Calculated properties

Q: What does HSE06+SOC give for free holes in CuLaBaSe₃ (Cmcm, orthorhombic)?
A: The Seebeck coefficient α for a doping density of 1e+18/cm³ at 900 K is 678 μV/K, the Seebeck coefficient α for a doping density of 1e+19/cm³ at 900 K is 480 μV/K, the Seebeck coefficient α for a doping density of 1e+20/cm³ at 900 K is 286 μV/K and the Seebeck coefficient α for a doping density of 1e+21/cm³ at 900 K is 121 μV/K.

Q: What does r2SCAN+SOC give for holes in vacancy-ordered double perovskite Rb2TeBr6 (Fm-3m)?
A: The maximum S²σ/τ at 300 K is 21 ×10¹⁰ W/(m K² s), the maximum S²σ/τ at 600 K is 29 ×10¹⁰ W/(m K² s) and the maximum S²σ/τ at 900 K is 31 ×10¹⁰ W/(m K² s).

Task: estimate the HSE06+SOC result for Cu₃PO₄ (I4̄2m, tetragonal).
Answer: intrinsic S at T = 900 K (DOS scattering model) -684 μV/K

Task: estimate the r2SCAN+SOC result for n-type carriers in TiAg₄Se₄ (I4̄2m, tetragonal) (remark: The undoped crystal's own electrons and holes change the coefficient by 10 μV/K or more up to 10¹⁸ per cm³ at 900 K, and the second set's often at heavier doping and lower temperature too. Those values hang on the gap, and on giving electrons and holes the same relaxation time. r2SCAN usually makes a gap too narrow. HSE06 gives these bands a gap of 1.92 eV).
Answer: Seebeck coefficient α for a doping density of 1e+18/cm³ at 600 K -675 μV/K, Seebeck coefficient α for a doping density of 1e+19/cm³ at 600 K -477 μV/K, Seebeck coefficient α for a doping density of 1e+20/cm³ at 600 K -283 μV/K and Seebeck coefficient α for a doping density of 1e+21/cm³ at 600 K -106 μV/K

Q: What does r2SCAN+SOC give for n-type carriers in InLiO₂ (I4₁/amd, tetragonal)?
A: The Seebeck coefficient α for a doping density of 1e+18/cm³ at 600 K is -432 μV/K, the Seebeck coefficient α for a doping density of 1e+19/cm³ at 600 K is -239 μV/K and the Seebeck coefficient α for a doping density of 1e+20/cm³ at 600 K is -85 μV/K.

Q: What does r2SCAN+rVV10 give for ZnCd₃Te₄ (I4̄2m, tetragonal)?
A: The specific heat at constant volume at 298 K is 0.213 J/(g K).

Task: estimate the r2SCAN+SOC result for holes in Bi2Ge2S5 (P-3m1) (remark: The undoped crystal's own electrons and holes change the coefficient by 10 μV/K or more up to 10¹⁹ per cm³ at 600 K and up to 10²⁰ at 900 K, and the second set's often at heavier doping and lower temperature too. Those values hang on the gap, and on giving electrons and holes the same relaxation time. r2SCAN usually makes a gap too narrow. HSE06 gives these bands a gap of 0.62 eV).
Answer: Seebeck coefficient α for a doping density of 1e+18/cm³ at 900 K 67 μV/K, Seebeck coefficient α for a doping density of 1e+19/cm³ at 900 K 177 μV/K, Seebeck coefficient α for a doping density of 1e+20/cm³ at 900 K 304 μV/K and Seebeck coefficient α for a doping density of 1e+21/cm³ at 900 K 135 μV/K

Task: estimate the r2SCAN result for WO₃ (P6₃cm, hexagonal).
Answer: percent a-axis strain at 1% volumetric strain 0.25 and linear strain along c (%) per 1% increase in volume 0.50